Computed values

CaLu₂O₄ in Pnma, orthorhombic, site: Lu
functional: r2SCAN+U, at the ground state's structure
predicted Ce³⁺ 5d level position below the host CBM: 0.53 eV

TlAlS₂ in C2/c, monoclinic
functional: r2SCAN+rVV10
E_form: -1.04 eV atom⁻¹